Simulation summary

## LaAg₃In₂ (space group P6₃/mmc, hexagonal), neutral lanthanum vacancy (V_La), 36-atom cell
r2SCAN+rVV10 results
remark: doubtful
D(E) averaged from about 0.4 eV below to about 0.4 eV above EF: 0.429 states/eV per atom